{"compound": "O4PbZr", "space_group": "I41md, no. 109", "method": "r2SCAN shifted to the HSE06 gap", "RI at 589 nm (polarization ⊥ c)": 2.27, "refractive index along the c axis at 589 nm": 2.39}
{"compound": "Ca2ScOsO6", "space_group": "P21/c", "method": "r2SCAN shifted to the HSE06 gap", "index of refraction at 589 nm along a principal axis tilted 14° from a": 2.32, "b-axis refractive index at 589 nm": 2.35, "refractive index at 589 nm at 21° to the c axis": 2.43}
{"compound": "La3O6Sc", "space_group": "R-3, no. 148", "method": "r2SCAN shifted to the HSE06 gap", "RI at 589 nm (polarization ⊥ c)": 2.00, "refractive index along the c axis at 589 nm": 1.98}
{"compound": "C14H19NO", "space_group": "P21, no. 4", "method": "r2SCAN+rVV10 shifted to the HSE06 gap", "index of refraction at 589 nm along a principal axis tilted 30° from a": 1.65, "b-axis refractive index at 589 nm": 1.68, "refractive index at 589 nm at 43° to the c axis": 1.78}